First-principles data

1. MnBiO3 (space group Pm-3m): SevenNet-l3i5 (machine-learned potential) (remark: doubtful: it includes the strain energy of another functional's geometry) energy relative to the R3m phase 139.7 meV/atom
2. 6H-SiC, P63mc symmetry prior to optimization: GFN1-xTB (tight binding) energy relative to the R3m phase -573.3 meV/atom
3. BiSb (space group Fm-3m): DFT-PBEsol (remark: doubtful: it includes the strain energy of another functional's geometry) energy relative to the R3m phase 26.53 meV/atom
4. SnGe (space group F-43m): DFT-PBEsol energy relative to the R3m phase -59.15 meV/atom
5. GeTe (space group F-43m): DFT-PBEsol energy relative to the R3m phase 353.6 meV/atom
6. ZnCdS2 (space group P3m1): DFT-PBEsol energy relative to the R3m phase 2.43 meV/atom
7. O3-VNaS2 (space group R-3m): DFT (r2SCAN) (remark: doubtful: it includes the strain energy of another functional's geometry) energy relative to the R3m phase -23.26 meV/atom
8. 4H-ZnS: vdW-DF-cx energy relative to the R3m phase 0.04 meV/atom